{"formula": "WTiSi2", "sg": "P-6m2", "case": "Mo atom occupying a W lattice site, 1/9 substitution", "xc": "DFT (PBE)", "substitution energy [eV]": -0.39}